According to mBEEF, intermetallic TiRh (Cmcm, #63) has a density of states within about 0.2 eV of the Fermi level of 0.546 states/eV per atom.
At the HLE17 level, a (110)-oriented surface of NaRaIrH6 (sodium radium iridium hydride) (F-43m, #216) (11.2 Å film) shows an electron affinity of 1.69 eV.
According to HSE06+D3(BJ), ZrHf3S4Se4 (P2/m, #10) has a theoretical widest gap near the Fermi level of 1.159 eV and a theoretical gap between filled and empty levels of 1.159 eV.
According to DFT-PBEsol, nickel germanide (P213, #198) has a theoretical band gap of 0.00 eV.
At the DFT-r2SCAN level, a (110)-oriented surface of K3BiO4 (potassium bismuth oxide) (P-1, #2) (7.6 Å film) (remark: doubtful: it includes the strain energy of another functional's geometry) shows a surface energy of 0.45 J/m².
At the SevenNet-0 (machine-learned potential) level, HfTiNi2Si2 (hafnium titanium nickel silicide) (Pmn21, #31) shows a shear modulus (Hill average) of 49.39 GPa, a Young's modulus (Hill average) of 135.7 GPa, a Poisson's ratio (Hill average) of 0.374, a longitudinal speed of sound in a polycrystal of 5.565 km/s, a transverse speed of sound in a polycrystal of 2.496 km/s and an elastic Debye temperature of 348.1 K.
At the MS-B86bl level, a (010)-oriented surface of intermetallic La2CoAg (P21/m, #11) (8.9 Å film) (remark: doubtful: it includes the strain energy of another functional's geometry) shows a surface energy of 0.65 J/m².
According to MACE-MPA-0 (machine-learned potential), intermetallic PtNiAl2 (Fm-3m, #225) has a lowest optical phonon at the zone centre (negative if imaginary) of 109.8 cm⁻¹.
At the r2SCAN+rVV10 level, a neutral Rh vacancy defect (Vac_Rh) in intermetallic BaRhAl6 (P4/mmm, #123) (32-atom cell) shows a density of states within about 0.4 eV of the Fermi level of 0.343 states/eV per atom.
At the DFT-HSE06 level, a Ge substitutional on In (Ge_In) in Cu2InGaO4 (copper indium gallium oxide) (Imm2, #44) (1 in 4) (remark: doubtful: the k-mesh, or the interpolation on it, may be too coarse) shows a theoretical widest gap near the Fermi level of 1.232 eV.
According to optB88-vdW, Sc3Zr3FeBi2 (P-62m) has a density of states within about 0.4 eV of the Fermi level of 1.215 states/eV per atom.
At the r2SCAN+rVV10 level, a (100)-oriented surface of intermetallic MgPt2Al (I4/mmm, #139) (8.2 Å film) (remark: doubtful: it includes the strain energy of another functional's geometry) shows a surface energy of 1.78 J/m².
According to PBEsol+U, Ba2LaTaO6 (C2/m) has a theoretical widest gap near the Fermi level of 3.555 eV and a theoretical gap between filled and empty levels of 3.555 eV.
According to PET-OMat-S (machine-learned potential), intermetallic TaPtZn2 (P4mm, #99) has a shear modulus (Hill average) of 65.58 GPa, a Young's modulus (Hill average) of 170.2 GPa, an elastic constant C11 of 226.1 GPa, an elastic constant C12 of 101.8 GPa, an elastic constant C13 of 109.9 GPa and an elastic constant C33 of 173.9 GPa.
At the DFT-r2SCAN level, Zn5Mg2STe6 (R3m, #160) shows a lattice constant a of 4.317 Å and a lattice constant c of 74.36 Å.
At the MACE-MPA-0 (machine-learned potential) level, a neutral Zn antisite on the Cu site (Zn_Cu) in intermetallic Ru2CuZn9 (P4/mmm, #123) (48-atom cell, from the pure elements) shows a formation energy of 0.14 eV.